{"formula": "amorphous 1:2:1 indium-gallium-zinc oxide", "case": "O atom (bonded to 2 In and 1 Ga; 3.76 Å from the defect) at an O vacancy (charge +2; the missing O was bonded to 1 In and 2 Ga; nearest metals In at 1.8 Å, Ga at 2.1 Å, Ga at 2.9 Å, Zn at 3.2 Å and Ga at 3.3 Å)", "xc": "r2SCAN", "remark": "such values missed their lab check; a learned potential made the glass", "¹⁷O C_Q [MHz]": 6.57, "EFG asymmetry parameter η": 0.28}
{"formula": "amorphous In-Zn-O with In:Zn = 1:1", "case": "O atom (bonded to 4 In; 3.49 Å from the defect) at interstitial H (charge +1; as a hydroxyl; nearest metals Zn at 2.3 Å, Zn at 2.5 Å, In at 2.7 Å, Zn at 2.7 Å and In at 2.9 Å)", "xc": "r2SCAN", "remark": "such values missed their lab check; a learned potential made the glass; includes a lasting rearrangement of the glass", "¹⁷O C_Q [MHz]": -0.80, "EFG asymmetry parameter η": 0.61}